First-principles data

glassy Ta$_{2}$O$_{5}$-MgO (43.9 mol% Ta$_{2}$O$_{5}$, balance MgO) | r2SCAN+rVV10 (remark: a learned potential made the glass) | gravimetric density 6.868 g cm⁻³ | E-modulus 106.638 GPa | mean cation coordination number 5.585 | mean nearest-neighbour bond distance 2.007 angstrom | ΔE$_{form}$ -3.040 eV atom⁻¹
amorphous Al95Si5 oxynitride with 23% N | r2SCAN+rVV10 (remark: a learned potential made the glass) | gravimetric density 3.097 g cm⁻³ | E-modulus 173.240 GPa | mean cation coordination number 4.355 | mean nearest-neighbour bond distance 1.822 angstrom | ΔE$_{form}$ -2.727 eV atom⁻¹